Computed values

compound, case, functional, remark, initial-state ΔBE(Zn 1s) vs. the Zn mean in the defect-free film [eV], "Zn 1s BE shift (initial state only, same atom, defective minus pristine) [eV]"
InGaZnO4 in the amorphous state, "Zn atom (neighbours O at 1.92, 2.08 and 2.13 Å; H at 1.63 Å; nearest metal Ga at 3.14 Å; 1.63 Å from the defect) at interstitial H (charge -1; as H on metal; nearest metals Zn at 1.6 Å, Ga at 1.9 Å, Zn at 2.7 Å, Zn at 3.0 Å and Zn at 3.6 Å)", r²SCAN, "not checked against measurements; a learned potential made the glass; usually not the lowest form at this charge; without the cell's charged background, about 0.2 eV higher per unit of positive charge; with the core hole its sign may differ", 0.30, 0.29